DFT results

compound & system & functional & remark & result \\
\hline
the reaction Nb(CH3)* → Nb* + CH3* on Si-terminated NbSi2(10-12) & - & rev-vdW-DF2 & this method missed its lab check; the saddle has no imaginary mode on a rigid slab; an earlier saddle may be higher; the saddle is mainly another motion than the bond's breaking & reaction barrier measured from the adsorbed reactant 0.56 eV \\
decomposition of surface-bound CH$_{3}$N(C)CH$_{2}$C to surface-bound CH$_{3}$N(C)CHC and hydrogen adatom on Ni(111) & - & optB88-vdW//rev-vdW-DF2 & the same calculation in rev-vdW-DF2 missed its lab check & reaction barrier measured from the adsorbed reactant 1.00 eV \\
decomposition of surface-bound CCHCH$_{2}$CHCCHCH$_{2}$CO to surface-bound CCHCH$_{2}$CHCCCH$_{2}$CO and hydrogen adatom on Ir(111) & - & rev-vdW-DF2 & this method missed its lab check & reaction barrier measured from the adsorbed reactant 0.63 eV \\
decomposition of surface-bound CHOH to surface-bound HCO and hydrogen adatom on Mo(321) & - & r²SCAN+rVV10//rev-vdW-DF2 & the same calculation in rev-vdW-DF2 missed its lab check & reaction barrier measured from the adsorbed reactant 0.49 eV \\
SiH$_{2}$F$_{2}$_ad → SiHF$_{2}$_ad + H_ad on PtSi (011) (Si-terminated, axes b < a < c) & - & rev-vdW-DF2 & this method missed its lab check & reaction barrier measured from the adsorbed reactant 0.37 eV; E$_{a}$,app (from the gas-phase reactant) 0.13 eV \\
the reaction CH2OH* → HCHO* + H* on Si-terminated IrSi(011) (axes b < a < c) & - & optB88-vdW//rev-vdW-DF2 & the same calculation in rev-vdW-DF2 missed its lab check & reaction barrier measured from the adsorbed reactant 0.51 eV \\
decomposition of surface-bound cyclo[C(C(CH)(CH$_{3}$))CHCHC(CH$_{3}$)CHCH] to adsorbed cyclo[C(C(CH)(CH$_{3}$))CHCHC(CH$_{2}$)CHCH] and adsorbed H over Ru(10$\bar{1}$1) & - & RPBE//rev-vdW-DF2 & - & reaction barrier measured from the adsorbed reactant 0.39 eV \\
reaction HF* → F* + H* on Si-terminated tetragonal MoSi2(112) precovered with 14.5 F per nm² & 1.24 nm² cell & optB88-vdW//rev-vdW-DF2 & the same calculation in rev-vdW-DF2 missed its lab check on clean surfaces' barriers; the surface itself rearranges; an adsorbed state may be short-lived; the layer has a lower arrangement that the search missed; the layer rearranges into a higher form than its reference, and a lower one may exist; may include a further rebuilding of the surface & reaction barrier measured from the adsorbed reactant 0.99 eV \\